First-principles data

| Compound | Space group | Theory | Density [g/cm3] | Energy above the convex hull of competing phases [meV atom⁻¹] | Cohesive energy [eV per atom] | Electronic DOS g(E_F) [per eV per atom] |
|---|---|---|---|---|---|---|
| Al₂TiN₃ | P3̄m1 | r2SCAN meta-GGA | 4.58 | 202 | 5.90 | 0.19 |